Q: What does r²SCAN give for a Si dangling bond (backed by three Si) with added H near the interface of HfO2/SiO2 on Si(001) (model 2) (0.8 Å into the Si from interface 1, the upper (001) face of Si against SiO2) (remark: one site in one model; a lower structure may be missing; the same calculation in HSE06 missed its lab check)?
A: The binding energy E_b (> 0 if bound) with respect to the H interstitial 6.5 Å deep in Si, for E_F at the Si VBM is 2.18 eV, the binding energy relative to interstitial H at a depth of 6.5 Å in the Si (positive if bound) with the Fermi level at Si midgap is 2.56 eV and the H binding energy referenced to an interstitial site 6.5 Å inside the Si (Fermi energy at the CBM of Si, positive if favorable) is 2.29 eV.